{"formula": "ScAgKCl₅", "sg": "C2/c", "xc": "r2SCAN+rVV10", "electrons per atom (filled shells, K 3p)": 6.0, "band centre from the valence band top (filled shells, K 3p) [eV]": -12.17, "electrons per atom (filled shells, Ag 4d)": 9.9, "band centre from the valence band top (filled shells, Ag 4d) [eV]": -1.58, "electrons per atom (filled shells, Sc 3d)": 1.5, "electrons per atom (filled shells, Cl 3p)": 5.6}
{"formula": "IrFe₄Cr", "sg": "F4̄3m", "xc": "DFT (r2SCAN)", "volume [Å³/atom]": 12.6}
{"formula": "PtCs₃H₅", "sg": "P4/mbm", "xc": "DFT (r2SCAN)", "elastic constant (C11) [GPa]": 20.5, "elastic constant (C12) [GPa]": 10.3, "elastic constant (C13) [GPa]": 9.8, "elastic constant (C33) [GPa]": 30.2, "elastic constant (C44) [GPa]": 2.7, "elastic constant (C66) [GPa]": 11.2}
{"formula": "MgNiCuGa", "sg": "F-43m", "xc": "DFT (r2SCAN)", "reflectance (450 nm) [%]": 56, "reflectance (550 nm) [%]": 34, "reflectance (633 nm) [%]": 41, "reflectance (650 nm) [%]": 45}
{"formula": "InIrRhTi", "sg": "F4̄3m", "case": "Mössbauer signal from 193Ir nuclei", "xc": "DFT (r2SCAN)", "isomer shift against Ir metal (Ir) [mm/s]": 0.06, "quadrupole splitting (Ir) [mm/s]": 0.00}
{"formula": "IrCaSr₂", "sg": "Pnma", "xc": "DFT (r2SCAN)", "field gradient Vzz (Sr) [×10²¹ V/m²]": 4.87, "field gradient's asymmetry (Sr)": 0.54, "quadrupole coupling size (Sr) [MHz]": 35.9, "highest NQR line (Sr) [MHz]": 5.84, "field gradient Vzz (Ca) [×10²¹ V/m²]": -3.86, "field gradient's asymmetry (Ca)": 0.41}
{"formula": "MgSiB", "sg": "R3m", "xc": "DFT (r2SCAN)", "nearest neighbours (Si–B) [Å]": 2.01, "nearest neighbours (Mg–B) [Å]": 2.49}
{"formula": "RuFeSrAs₂", "sg": "I4̄m2", "xc": "DFT (r2SCAN)", "formation energy [eV/atom]": -0.65}
{"formula": "dicalcium silicide", "sg": "P6₃/mmc", "xc": "DFT (r2SCAN)", "volume [Å³/atom]": 26.0}
{"formula": "Nb₃CuBa₄O₁₂", "sg": "Im3̄m", "xc": "r2SCAN + SOC", "valence spin splitting [meV]": 0.00, "valence spin splitting coefficient α [eV Å]": 0.00, "conduction split off energy [eV]": 0.098, "conduction spin splitting [meV]": 0.00, "conduction spin splitting coefficient α [eV Å]": 0.00}
{"formula": "BiRbFr₂Br₆", "sg": "P2₁/c", "xc": "r2SCAN+rVV10", "nearest neighbours (Bi–Br) [Å]": 2.86, "nearest neighbours (Rb–Br) [Å]": 3.28, "nearest neighbours (Fr–Br) [Å]": 3.66}
{"formula": "Ag₃Mg₆Ba₂", "sg": "P6̄2m", "xc": "DFT (r2SCAN)", "reflectance (450 nm) [%]": 75, "reflectance (550 nm) [%]": 72, "reflectance (633 nm) [%]": 75, "reflectance (650 nm) [%]": 77}